Simulation summary

HSE06 predicts that Bi3O4At in P4/mmm has a ρ of 9.557 g cm⁻³, an average nearest-neighbor distance of 2.460 Å, a cell length a of 3.977 Å, a lattice parameter c of 9.896 Å and an average distance from the Bi site to its first coordination shell of 2.361 Å. r²SCAN predicts that Sn2HgC3N6 in No. 12 has a ρ of 4.517 g cm⁻³, an average nearest-neighbor distance of 1.464 Å, a cell length a of 6.407 Å, a length of lattice vector b of 13.02 Å, a lattice parameter c of 5.547 Å and a lattice angle β of the conventional cell of 117.5 deg. r2SCAN+rVV10 gives PtAs2O2 in No. 166 a ρ of 7.686 g cm⁻³, an average nearest-neighbor distance of 2.186 Å, a cell length a of 3.059 Å, a lattice parameter c of 30.15 Å and an average distance from the As site to its first coordination shell of 2.421 Å. r²SCAN predicts that BeZn5Se2Te4 in No. 156 has a ρ of 5.420 g cm⁻³, an average nearest-neighbor distance of 2.514 Å, a cell length a of 4.159 Å, a lattice parameter c of 20.54 Å and an average distance from the Be site to its 4 nearest neighbors of 2.505 Å. In the lab, unstrained Pb (Fm-3m) shows a density of 11.3 g/cm³ (300 K). r²SCAN gives Pb in No. 229 (+0.5% uniaxial strain parallel to [001]) a ρ of 11.11 g cm⁻³, an average nearest-neighbor distance of 3.426 Å, a shortest Pb–neighbor distance in the first coordination shell of 3.426 Å, a distance from lead to the furthest atom in its first coordination sphere of 3.426 Å and an average strain perpendicular to the loading direction of -0.328 %. In experiments on NaMnSi2O6 (clinopyroxene, C2/c), the density is 3.51 g/cm³. r²SCAN gives NaMnSi2O6 in C2/c (spins alternating (001) planes) a ρ of 3.603 g cm⁻³ and an average nearest-neighbor distance of 1.716 Å. HSE06 gives HgCd4SSe4 in R3m a ρ of 5.837 g cm⁻³, an average nearest-neighbor distance of 2.628 Å, a cell length a of 4.314 Å, a lattice parameter c of 52.87 Å and an average distance from the Cd site to its 4 nearest neighbors of 2.638 Å. r²SCAN gives SeO2Br2 in P4/mmm a ρ of 4.232 g cm⁻³, an average nearest-neighbor distance of 2.108 Å, a cell length a of 3.682 Å, a lattice parameter c of 7.837 Å and an average distance from the Se site to its 4 nearest neighbors of 1.841 Å. PBEsol gives Ni3ZnAg2Cu9 in No. 8 a ρ of 9.493 g cm⁻³, an average nearest-neighbor distance of 2.499 Å, a cell length a of 4.464 Å, a length of lattice vector b of 7.730 Å, a lattice parameter c of 10.54 Å and a lattice angle β of the conventional cell of 98.06 deg. r2SCAN+D3(BJ) gives ordered AlSe0.75S0.25 in No. 156 a ρ of 3.257 g cm⁻³, an average nearest-neighbor distance of 2.407 Å, a cell length a of 3.693 Å and an average distance from the Al site to its 4 nearest neighbors of 2.449 Å. r²SCAN predicts that V4Ta5 in No. 139 has a ρ of 12.76 g cm⁻³, an average nearest-neighbor distance of 2.691 Å, a cell length a of 9.548 Å, a lattice parameter c of 3.166 Å and an average distance from the Ta site to its first coordination shell of 2.934 Å. r²SCAN gives CaPd5AlGa in No. 65 a ρ of 8.770 g cm⁻³, an average nearest-neighbor distance of 2.649 Å, a cell length a of 5.853 Å, a length of lattice vector b of 14.79 Å and a lattice parameter c of 5.851 Å. rVV10 predicts that AgGaSeTe in R3m has a ρ of 5.706 g cm⁻³, an average nearest-neighbor distance of 2.620 Å, a cell length a of 4.075 Å, a lattice parameter c of 46.64 Å and an average distance from the Ag site to its 4 nearest neighbors of 2.689 Å. PBEsol gives Nb2Co8NiTa in P3m1 a ρ of 10.58 g cm⁻³, an average nearest-neighbor distance of 2.403 Å, a cell length a of 4.632 Å, a lattice parameter c of 7.576 Å and an average distance from the Ta site to its 16 nearest neighbors of 2.734 Å. r²SCAN gives MgHgGe2As4 in No. 82 a ρ of 5.567 g cm⁻³, an average nearest-neighbor distance of 2.490 Å, a cell length a of 5.962 Å, a lattice parameter c of 11.24 Å and an average distance from the Ge site to its 4 nearest neighbors of 2.444 Å. r²SCAN gives La2GaNiO6 in No. 148 a ρ of 7.209 g cm⁻³, an average nearest-neighbor distance of 2.051 Å, a cell length a of 5.507 Å, a lattice parameter c of 13.21 Å and an average distance from the Ga site to its 6 nearest neighbors of 1.967 Å. r2SCAN+rVV10 predicts that MoZrVTe6 in No. 8 has a ρ of 6.938 g cm⁻³, an average nearest-neighbor distance of 2.711 Å, a cell length a of 14.69 Å, a length of lattice vector b of 3.685 Å, a lattice parameter c of 9.439 Å and a lattice angle β of the conventional cell of 109.8 deg. r²SCAN predicts that AgPdSn in No. 216 has a ρ of 8.924 g cm⁻³, an average nearest-neighbor distance of 2.720 Å, a cell length a of 6.282 Å and an average distance from the Pd site to its 8 nearest neighbors of 2.720 Å. r²SCAN gives Ag3BiSe4 in No. 215 a ρ of 6.233 g cm⁻³, an average nearest-neighbor distance of 2.625 Å, a cell length a of 6.092 Å and an average distance from the Bi site to its 4 nearest neighbors of 2.722 Å. r²SCAN gives VTi2Si3C6 in No. 156 a ρ of 3.658 g cm⁻³, an average nearest-neighbor distance of 1.922 Å, a cell length a of 3.166 Å, a lattice parameter c of 15.85 Å and an average distance from the V site to its 4 nearest neighbors of 1.954 Å. PBEsol predicts that Au2HgSiS3Se in No. 8 has a ρ of 7.464 g cm⁻³, an average nearest-neighbor distance of 2.269 Å and a lattice angle β of the conventional cell of 126.6 deg. r²SCAN predicts that IrSn2 in Fm-3m (-0.8% biaxial strain in the (001) plane) has a ρ of 11.09 g cm⁻³, an average nearest-neighbor distance of 2.754 Å, a shortest Ir–neighbor distance in the first coordination shell of 2.754 Å, a distance from iridium to the furthest atom in its first coordination sphere of 2.754 Å and a strain perpendicular to the (001) plane of 0.940 %. PBEsol predicts that ordered Si2.5Ge0.5P4 in No. 9 has a ρ of 2.716 g cm⁻³, an average nearest-neighbor distance of 2.249 Å, a cell length a of 9.623 Å, a length of lattice vector b of 16.74 Å, a lattice parameter c of 6.998 Å and a lattice angle β of the conventional cell of 90.62 deg. r2SCAN+D3(BJ) predicts that C6H5ClN2 in No. 2 (under 6 GPa pressure) has a ρ of 1.893 g cm⁻³, an average nearest-neighbor distance of 1.168 Å, a shortest N–neighbor distance in the first coordination shell of 1.051 Å, a distance from nitrogen to the furthest atom in its first coordination sphere of 1.152 Å and a relative volume change of -22.09 %. r²SCAN predicts that WPt6Ga in No. 123 has a ρ of 19.43 g cm⁻³, an average nearest-neighbor distance of 2.758 Å, a cell length a of 3.924 Å, a lattice parameter c of 7.903 Å and an average distance from the W site to its 12 nearest neighbors of 2.760 Å. PBEsol predicts that MnNi2Li in Fm-3m has a ρ of 6.791 g cm⁻³, an average nearest-neighbor distance of 2.424 Å, a cell length a of 5.597 Å and an average distance from the Ni site to its 8 nearest neighbors of 2.424 Å. rev-vdW-DF2 gives AsFI2 in Cm a ρ of 4.631 g cm⁻³, an average nearest-neighbor distance of 2.308 Å, a cell length a of 6.023 Å, a lattice parameter c of 4.068 Å, a lattice angle β of the conventional cell of 132.3 deg and an average distance from the I site to its first coordination shell of 2.795 Å. rev-vdW-DF2 predicts that Fe2WMoS8 in No. 44 has a ρ of 5.240 g cm⁻³, an average nearest-neighbor distance of 2.338 Å, a cell length a of 3.153 Å, a length of lattice vector b of 23.84 Å, a lattice parameter c of 5.463 Å and an average distance from the Fe site to its 6 nearest neighbors of 2.268 Å. HSE06+D3 gives PS2 in No. 12 a ρ of 2.744 g cm⁻³, an average nearest-neighbor distance of 2.064 Å, a cell length a of 12.91 Å, a length of lattice vector b of 3.498 Å, a lattice parameter c of 5.404 Å and a lattice angle β of the conventional cell of 109.5 deg. PBEsol predicts that NbMnIn in P63/mmc has a ρ of 8.758 g cm⁻³, an average nearest-neighbor distance of 2.677 Å, a cell length a of 4.585 Å, a lattice parameter c of 5.470 Å and an average distance from the In site to its 11 nearest neighbors of 2.845 Å. r²SCAN predicts that LaPdCuLi in No. 160 has a ρ of 6.516 g cm⁻³, an average nearest-neighbor distance of 2.672 Å, a cell length a of 4.342 Å, a lattice parameter c of 14.79 Å and an average distance from the Li site to its 6 nearest neighbors of 2.568 Å. Measurements on TiC (face-centred cubic, Fm-3m) find a density of 4.93 g/cm³ (298 K). PBEsol predicts that TiC in No. 187 has a ρ of 4.730 g cm⁻³, an average nearest-neighbor distance of 2.194 Å, a cell length a of 3.013 Å, a lattice parameter c of 2.674 Å and an average distance from the Ti site to its 6 nearest neighbors of 2.194 Å.